Computed values

ordered BeGeP<sub>0.5</sub>SbAs<sub>0.5</sub> (P1) was studied in MACE-MPA-0+D3(BJ) (machine-learned potential), where its shear modulus (Hill average) equals 33.26 GPa, its Young's modulus (Hill average) equals 86.74 GPa, its highest zone-centre vibration of the computed cell equals 560.0 cm⁻¹, its energy of mixing from Be2Ge2PAs3 and Be2Ge2PSb3 in the C2 structure equals 2.989 meV/atom, its Poisson's ratio (Hill average) equals 0.304 and its longitudinal speed of sound in a polycrystal equals 4.858 km/s.